Crystal & Symmetry & Theory & Result \\
\hline
chalcopyrite In$_{0.5}$Ga$_{0.5}$As & - & r2SCAN+rVV10 and r2SCAN & highest longitudinal piezoelectric constant e 0.14 C/m²; maximum longitudinal piezoelectric coefficient d$_{33}$* 1.5 pC/N; highest shear-mode piezoelectric charge coefficient 2.7 pC/N; hydrostatic piezoelectric strain coefficient (magnitude) 0.0 pC/N; highest longitudinal piezoelectric coefficient g 11.2 mV m/N; largest squared electromechanical coupling coefficient for thickness vibration 0.1 % \\
RuTaAs & F-43m & r2SCAN & highest longitudinal piezoelectric constant e 0.47 C/m²; maximum longitudinal piezoelectric coefficient d$_{33}$* 2.7 pC/N; highest shear-mode piezoelectric charge coefficient 4.7 pC/N; hydrostatic piezoelectric strain coefficient (magnitude) 0.0 pC/N; highest longitudinal piezoelectric coefficient g 10.5 mV m/N; largest squared electromechanical coupling coefficient for thickness vibration 0.3 % \\
ordered In$_{0.5}$Al$_{0.5}$P & P-4m2 & r2SCAN & highest longitudinal piezoelectric constant e 0.02 C/m²; maximum longitudinal piezoelectric coefficient d$_{33}$* 0.2 pC/N; highest shear-mode piezoelectric charge coefficient 0.6 pC/N; hydrostatic piezoelectric strain coefficient (magnitude) 0.0 pC/N; highest longitudinal piezoelectric coefficient g 2.2 mV m/N; largest squared electromechanical coupling coefficient for thickness vibration 0.0 % \\
ZrAsO$_{4}$ & Cm & r2SCAN & highest longitudinal piezoelectric constant e 0.34 C/m²; maximum longitudinal piezoelectric coefficient d$_{33}$* 3.1 pC/N; highest shear-mode piezoelectric charge coefficient 7.1 pC/N; hydrostatic piezoelectric strain coefficient (magnitude) 1.1 pC/N; highest longitudinal piezoelectric coefficient g 29.7 mV m/N; largest squared electromechanical coupling coefficient for thickness vibration 0.8 % \\
TiPb$_{4}$O$_{6}$ & Cc & r2SCAN & highest longitudinal piezoelectric constant e 1.00 C/m²; maximum longitudinal piezoelectric coefficient d$_{33}$* 19.9 pC/N; highest shear-mode piezoelectric charge coefficient 31.5 pC/N; hydrostatic piezoelectric strain coefficient (magnitude) 10.5 pC/N; highest longitudinal piezoelectric coefficient g 70.9 mV m/N; largest squared electromechanical coupling coefficient for thickness vibration 5.3 % \\
Ag2FeSnS4 & I-42m & r2SCAN and PBEsol+U & highest longitudinal piezoelectric constant e 0.22 C/m²; maximum longitudinal piezoelectric coefficient d$_{33}$* 4.7 pC/N; highest shear-mode piezoelectric charge coefficient 8.8 pC/N; hydrostatic piezoelectric strain coefficient (magnitude) 0.0 pC/N; highest longitudinal piezoelectric coefficient g 47.4 mV m/N; largest squared electromechanical coupling coefficient for thickness vibration 0.5 % \\
ordered Mg$_{0.5}$Hg$_{0.5}$Se & Pmn2$_{1}$ & r2SCAN+rVV10 and r2SCAN & highest longitudinal piezoelectric constant e 0.34 C/m²; maximum longitudinal piezoelectric coefficient d$_{33}$* 8.7 pC/N; highest shear-mode piezoelectric charge coefficient 19.2 pC/N; hydrostatic piezoelectric strain coefficient (magnitude) 1.0 pC/N; highest longitudinal piezoelectric coefficient g 73.5 mV m/N; largest squared electromechanical coupling coefficient for thickness vibration 1.3 % \\
IrNbSe$_{4}$ & Cm & r2SCAN+rVV10 and r2SCAN & highest longitudinal piezoelectric constant e 0.48 C/m²; hydrostatic piezoelectric strain coefficient (magnitude) 6.2 pC/N; largest squared electromechanical coupling coefficient for thickness vibration 0.9 %; highest transverse thin-film piezoelectric coefficient e$_{31}$,f 0.62 C/m² \\
defect chalcopyrite HgAl2Se4 & I-4 & r2SCAN & highest longitudinal piezoelectric constant e 0.30 C/m²; maximum longitudinal piezoelectric coefficient d$_{33}$* 5.4 pC/N; highest shear-mode piezoelectric charge coefficient 9.9 pC/N; hydrostatic piezoelectric strain coefficient (magnitude) 0.0 pC/N; highest longitudinal piezoelectric coefficient g 53.9 mV m/N; largest squared electromechanical coupling coefficient for thickness vibration 1.2 % \\
CdZnTe2 & I-42d & r2SCAN+rVV10 and r2SCAN & highest longitudinal piezoelectric constant e 0.04 C/m²; maximum longitudinal piezoelectric coefficient d$_{33}$* 0.8 pC/N; highest shear-mode piezoelectric charge coefficient 1.6 pC/N; hydrostatic piezoelectric strain coefficient (magnitude) 0.0 pC/N; highest longitudinal piezoelectric coefficient g 8.7 mV m/N; largest squared electromechanical coupling coefficient for thickness vibration 0.0 % \\
AgTmSe$_{2}$ & P2$_{1}$2$_{1}$2$_{1}$ & r2SCAN & highest longitudinal piezoelectric constant e 0.08 C/m²; maximum longitudinal piezoelectric coefficient d$_{33}$* 1.5 pC/N; highest shear-mode piezoelectric charge coefficient 6.0 pC/N; hydrostatic piezoelectric strain coefficient (magnitude) 0.0 pC/N; highest longitudinal piezoelectric coefficient g 10.7 mV m/N; largest squared electromechanical coupling coefficient for thickness vibration 0.0 % \\
HgGeS & P3m1 & r2SCAN+rVV10 and r2SCAN & highest longitudinal piezoelectric constant e 0.44 C/m²; hydrostatic piezoelectric strain coefficient (magnitude) 10.1 pC/N; highest longitudinal piezoelectric coefficient g 261 mV m/N; largest squared electromechanical coupling coefficient for thickness vibration 7.7 %; largest thickness-shear coupling k² 8.3 %; highest transverse thin-film piezoelectric coefficient e$_{31}$,f 0.57 C/m² \\
HfCu$_{4}$Se$_{4}$ & I-42m & r2SCAN & highest longitudinal piezoelectric constant e 0.04 C/m²; maximum longitudinal piezoelectric coefficient d$_{33}$* 0.5 pC/N; highest shear-mode piezoelectric charge coefficient 2.4 pC/N; hydrostatic piezoelectric strain coefficient (magnitude) 0.0 pC/N; highest longitudinal piezoelectric coefficient g 5.9 mV m/N; largest squared electromechanical coupling coefficient for thickness vibration 0.0 % \\
ordered CdSe$_{0.25}$S$_{0.75}$ & R3m & r2SCAN+rVV10 and r2SCAN & highest longitudinal piezoelectric constant e 0.37 C/m²; maximum longitudinal piezoelectric coefficient d$_{33}$* 7.5 pC/N; highest shear-mode piezoelectric charge coefficient 12.9 pC/N; hydrostatic piezoelectric strain coefficient (magnitude) 0.1 pC/N; highest longitudinal piezoelectric coefficient g 88.5 mV m/N; largest squared electromechanical coupling coefficient for thickness vibration 1.8 % \\
ZnBaB$_{2}$O$_{5}$ & C2 & r2SCAN & highest longitudinal piezoelectric constant e 0.34 C/m²; maximum longitudinal piezoelectric coefficient d$_{33}$* 5.5 pC/N; highest shear-mode piezoelectric charge coefficient 10.9 pC/N; hydrostatic piezoelectric strain coefficient (magnitude) 1.3 pC/N; highest longitudinal piezoelectric coefficient g 80.3 mV m/N; largest squared electromechanical coupling coefficient for thickness vibration 1.0 % \\
NbNiLaBaO$_{6}$ & P1 & r2SCAN+U and HSE06 & highest longitudinal piezoelectric constant e 1.27 C/m²; maximum longitudinal piezoelectric coefficient d$_{33}$* 6.7 pC/N; highest shear-mode piezoelectric charge coefficient 10.9 pC/N; hydrostatic piezoelectric strain coefficient (magnitude) 5.1 pC/N; highest longitudinal piezoelectric coefficient g 24.0 mV m/N; largest squared electromechanical coupling coefficient for thickness vibration 2.5 % \\
MnZnO$_{2}$ & Pna2$_{1}$ & r2SCAN+U and HSE06 & highest longitudinal piezoelectric constant e 1.17 C/m²; maximum longitudinal piezoelectric coefficient d$_{33}$* 15.2 pC/N; highest shear-mode piezoelectric charge coefficient 21.4 pC/N; hydrostatic piezoelectric strain coefficient (magnitude) 0.2 pC/N; highest longitudinal piezoelectric coefficient g 143 mV m/N; largest squared electromechanical coupling coefficient for thickness vibration 8.4 % \\
YWN3 & Ama2 & r2SCAN & highest longitudinal piezoelectric constant e 0.95 C/m²; maximum longitudinal piezoelectric coefficient d$_{33}$* 4.5 pC/N; highest shear-mode piezoelectric charge coefficient 9.1 pC/N; hydrostatic piezoelectric strain coefficient (magnitude) 1.7 pC/N; highest longitudinal piezoelectric coefficient g 24.1 mV m/N; largest squared electromechanical coupling coefficient for thickness vibration 1.8 % \\
ZnSrOTe & P6$_{3}$mc & r2SCAN & highest longitudinal piezoelectric constant e 0.38 C/m²; maximum longitudinal piezoelectric coefficient d$_{33}$* 6.5 pC/N; highest shear-mode piezoelectric charge coefficient 15.4 pC/N; hydrostatic piezoelectric strain coefficient (magnitude) 2.8 pC/N; highest longitudinal piezoelectric coefficient g 64.2 mV m/N; largest squared electromechanical coupling coefficient for thickness vibration 1.7 % \\
Sn$_{3}$BaS$_{4}$ & Pm & r2SCAN+rVV10 and r2SCAN & highest longitudinal piezoelectric constant e 0.45 C/m²; maximum longitudinal piezoelectric coefficient d$_{33}$* 10.6 pC/N; highest shear-mode piezoelectric charge coefficient 30.0 pC/N; hydrostatic piezoelectric strain coefficient (magnitude) 6.9 pC/N; highest longitudinal piezoelectric coefficient g 68.8 mV m/N; largest squared electromechanical coupling coefficient for thickness vibration 2.3 % \\
MgAu$_{2}$S$_{4}$O$_{16}$ & Fdd2 & r2SCAN & highest longitudinal piezoelectric constant e 0.13 C/m²; maximum longitudinal piezoelectric coefficient d$_{33}$* 2.6 pC/N; highest shear-mode piezoelectric charge coefficient 4.2 pC/N; hydrostatic piezoelectric strain coefficient (magnitude) 0.2 pC/N; highest longitudinal piezoelectric coefficient g 44.8 mV m/N; largest squared electromechanical coupling coefficient for thickness vibration 0.3 % \\
SnSr$_{3}$Se$_{4}$ & Pmm2 & r2SCAN+rVV10 and r2SCAN & highest longitudinal piezoelectric constant e 0.96 C/m²; maximum longitudinal piezoelectric coefficient d$_{33}$* 10.5 pC/N; highest shear-mode piezoelectric charge coefficient 23.3 pC/N; hydrostatic piezoelectric strain coefficient (magnitude) 6.4 pC/N; highest longitudinal piezoelectric coefficient g 61.3 mV m/N; largest squared electromechanical coupling coefficient for thickness vibration 3.6 % \\
ZnBa$_{2}$P$_{2}$ & Cmc2$_{1}$ & r2SCAN+rVV10 and r2SCAN & highest longitudinal piezoelectric constant e 0.52 C/m²; maximum longitudinal piezoelectric coefficient d$_{33}$* 23.8 pC/N; highest shear-mode piezoelectric charge coefficient 42.5 pC/N; hydrostatic piezoelectric strain coefficient (magnitude) 1.3 pC/N; highest longitudinal piezoelectric coefficient g 140 mV m/N; largest squared electromechanical coupling coefficient for thickness vibration 2.8 % \\
ordered CaTiGe$_{0.25}$Si$_{0.75}$O$_{5}$ & P1 & r2SCAN & highest longitudinal piezoelectric constant e 2.96 C/m²; maximum longitudinal piezoelectric coefficient d$_{33}$* 13.6 pC/N; highest shear-mode piezoelectric charge coefficient 13.5 pC/N; hydrostatic piezoelectric strain coefficient (magnitude) 9.5 pC/N; highest longitudinal piezoelectric coefficient g 9.4 mV m/N; largest squared electromechanical coupling coefficient for thickness vibration 2.7 % \\